{"compound": "breakdown of Ru(CO)3 already adsorbed on ruthenium (0001) into Ru(CO)2* and CO*", "method": "harmonic transition-state theory on rev-vdW-DF2", "remark": "this method missed its lab check on barriers; only an estimate, as no saddle converged", "log10 k_fwd (s⁻¹) at 200 °C": 11.0, "log10 k_fwd (s⁻¹) at 300 °C": 11.3, "log10 k_fwd (s⁻¹) at 400 °C": 11.6, "log10 of the reverse rate constant in s⁻¹ at 300 °C, per site at unit coverages": 10.1}
{"compound": "the reaction CH3NC(CH3)NCH* → CH3NC(CH3)NC* + H* on Ir(111)", "method": "harmonic transition-state theory on optB88-vdW//rev-vdW-DF2", "remark": "the same calculation in rev-vdW-DF2 missed its lab check on barriers", "log10 k_fwd (s⁻¹) at 200 °C": 5.0, "log10 k_fwd (s⁻¹) at 300 °C": 6.4, "log10 k_fwd (s⁻¹) at 400 °C": 7.4, "log10 of the reverse rate constant in s⁻¹ at 300 °C, per site at unit coverages": 4.4}